Simulation summary

With DFT (r2SCAN), we obtain for orthorhombic europium dihydride(001) surface (Pnma, orthorhombic) (6.9 Å thick layer) an ionization potential of 2.06 eV.